PBEsol run on K2NaLuF6 (I4/m), on the lattice of Rb2NaLuF6 finished: frequency of the lowest Γ-point optical mode (negative values denote imaginary frequencies) = -54.44 cm⁻¹, relative permittivity εr (electronic contribution, averaged over directions) = 2.042, static refractive index n(0) averaged over directions = 1.429, ne − no = 0.006
MACE-MPA-0 (machine-learned potential) run on beta-tungsten, -0.5% uniaxial strain along [110] finished: frequency of the lowest Γ-point optical mode (negative values denote imaginary frequencies) = 71.63 cm⁻¹